DFT results

* a Si vacancy near the interface of SiO2 on Si(110), 2.9 Å into the Si from interface 1, at a site bonded to 4 Si: HSE (remark: one site in one model; a nearby site is lower; a lower state of another sort isn't counted; this method missed its lab check; includes rebonding) vertical transition level relative to the Si valence band maximum, q = -1 → -2 1.39 eV, reorganisation energy released in charge state -2 after vertical charge transition from -1 0.35 eV, vertical transition level relative to the Si valence band maximum, q = -2 → -1 0.77 eV, reorganisation energy released in charge state -1 after vertical charge transition from -2 0.28 eV, offset ΔQ of the potential energy minima in the configuration coordinate diagram, -1/-2 5.4 amu^½ Å
* a Si dangling bond (backed by three Si) near the interface of HfO2 on Si(001), 0.6 Å into the Si from interface 1, the upper (001) face of Si against HfO2: HSE (remark: one site in one model; this method failed its lab check; includes rebonding) vertical transition level relative to the Si valence band maximum, q = 0 → -1 1.17 eV, reorganisation energy released in charge state -1 after vertical charge transition from 0 0.31 eV, vertical transition level relative to the Si valence band maximum, q = -1 → 0 0.43 eV, reorganisation energy released in charge state 0 after vertical charge transition from -1 0.43 eV, offset ΔQ of the potential energy minima in the configuration coordinate diagram, 0/-1 5.5 amu^½ Å
* Si(110) with a SiO$_{2}$ interlayer beneath HfO$_{2}$, Si dangling bond (backed by three Si, a centre of the Pb family) near the interface, 0.9 Å deep in Si, interface 1, top SiO$_{2}$/Si(110) interface: HSE (remark: one site in one model; one charge is only metastable; this method failed its lab check) vertical transition level relative to the Si valence band maximum, q = 0 → -1 1.49 eV, reorganisation energy released in charge state -1 after vertical charge transition from 0 0.23 eV, vertical transition level relative to the Si valence band maximum, q = -1 → 0 0.88 eV, reorganisation energy released in charge state 0 after vertical charge transition from -1 0.38 eV, offset ΔQ of the potential energy minima in the configuration coordinate diagram, 0/-1 3.1 amu^½ Å